Calculations on the reaction SiH3CH3(g) → SiH2CH3* + H* (dissociative adsorption; SiH2CH3 goes to the Ge rest atom and H to the Ge adatom) at an adatom and the nearest rest atom (bare Ge and bare Ge) on bare Ge(111)-(2×2) surface with adatoms (1.66 nm² simulation cell) with rev-vdW-DF2//r2SCAN+rVV10 (remark: r2SCAN+rVV10 missed its lab check on barriers; a lower path may exist) yield an activation barrier (from the adsorbed state) of 0.89 eV, a transition-state energy (relative to the separated reactants) of 0.63 eV, a reverse barrier of 1.25 eV and an overall barrier (largest rise from any state to a later one) of 0.89 eV.
Calculations on the reaction O-AlMeCl* + H2O → O-AlCl(OH)* + CH4 (co-reactant's ligand exchange; following O-H* + AlMe2Cl → O-AlMeCl* + CH4; the grafted Al is bonded to one O and two OH of the surface) on hydroxylated alpha-Al2O3 (0001) surface with 15.3 bridging OH groups per square nanometre (1.37 nm² simulation cell) with HSE06-D3(BJ)//r2SCAN+rVV10 (remark: r2SCAN+rVV10 missed its lab check on barriers) yield an activation barrier (from the adsorbed state) of 0.73 eV, a transition-state energy (relative to the separated reactants) of 0.10 eV and a reverse barrier (from the adsorbed products) of 2.08 eV.